Calculated properties

unmodified copper (100), ordered monolayer of the phosphonic acid C10H6F17O3P (R-PO(OH)2 → RPO3H* + ½ H2, R = 1H,1H,2H,2H-perfluorodecyl), 1-molecule cell, 2.25 molecules/nm² by BEEF-vdW on rev-vdW-DF2 geometries (remark: not checked against measurements) → average reaction energy per adsorbate (uncoated surface and gas as reference, negative = favourable) -1.77 eV, work function of the bare surface 4.73 eV
the gas-phase dissociative ionization e⁻ + HC3N → C2H + CN⁺ + 2 e⁻, parent molecule: cyanoacetylene by CCSD(T)//ωB97X-D3(BJ) → thermodynamic threshold energy at 0 K 20.48 eV
Al(CH<sub>3</sub>)<sub>3</sub> adsorbed on the Ru(0001) surface precovered with 5.9 × 10^14 CH<sub>3</sub>/cm², periodic surface cell of 1.02 square nanometres by rev-vdW-DF2 (remark: the layer rearranges into a higher form than its reference, and a lower one may exist) → net charge of the adsorbed species by Bader analysis 0.34 e, adsorption-induced work function shift Δφ 0.27 eV, highest harmonic vibrational frequency of the adsorbate 3004 cm⁻¹
unsupported orthorhombic TiO<sub>2</sub>(001) film (α-PbO<sub>2</sub> type, Pbcn, 5 cation layers), 4.5 x 5.5 x 4.9 Å reference cell for hkl, uncovered surfaces by HSE06 on r2SCAN+rVV10 geometries (remark: this method missed its lab check; the k-mesh can miss a band edge) → bulk-referenced ionization potential (average of the two surfaces) 8.03 eV